selenium-doped 4H-SiC (P6_3mc) containing 3.0×10²¹ cm⁻³ of substitutional Se_C (6.25% of that sublattice), neutral dopant superlattice, h site with 4 Si nearest neighbors, lattice fixed at the undoped r2SCAN value, 3m site by DFT (r2SCAN) (remark: not checked against measurements; the structure may be peculiar to so small a cell; another form is close in energy, and other methods may prefer it) → relative change in lattice parameter c on relaxing the cell 1.643 %, lattice strain perpendicular to the c axis upon cell relaxation 1.442 %, fractional lattice constant change divided by dopant number density 4.99 Å3, theoretical band gap change due to dopant-induced lattice strain alone -0.007 eV